First-principles data

compound, symmetry, functional, enthalpy of formation [eV per atom]
In6Ga, Pbcm, r²SCAN, 0.02
TaMoCN, #25, r²SCAN, -0.73
KTi2SbO6, #147, r²SCAN, -2.67
SnBi, #225, r2SCAN+rVV10, 0.07